r2SCAN with half a core hole gives an O atom (neighbours Ga at 1.87 Å (which has 4 O), Ga at 1.91 Å (5 O), In at 2.14 Å (4 O); 3.65 Å from the defect) at an O vacancy (charge 0; the missing O was bonded to 2 In and 2 Zn; nearest metals In at 2.1 Å, In at 2.1 Å, Zn at 2.5 Å, Zn at 2.6 Å and Ga at 3.7 Å) in underdense amorphous InGaZnO$_{4}$ of density 5.24 g/cm³ (remark: such values missed their lab check; a learned potential made the glass; includes a lasting rearrangement of the glass) an O K-edge onset energy relative to that of the same atom in the defect-free cell of 0.65 eV and an O K-edge absorption centroid shift relative to the same atom without the defect of 0.61 eV.